* InGaZnO4 in the amorphous phase, Ga atom (with a share of the trapped electrons; neighbours O at 1.89, 1.92, 1.95 and 1.96 Å; nearest metal In at 2.62 Å; 1.95 Å from the defect) at an O vacancy (charge 0; the missing O was bonded to 2 In and 2 Ga; nearest metals In at 1.6 Å, Ga at 2.0 Å, Ga at 2.4 Å, In at 2.6 Å and Zn at 2.9 Å): r²SCAN (remark: such values missed their lab check; a learned potential made the glass) quadrupole coupling C_Q of ⁷¹Ga 31.4 MHz, field-gradient asymmetry η 0.53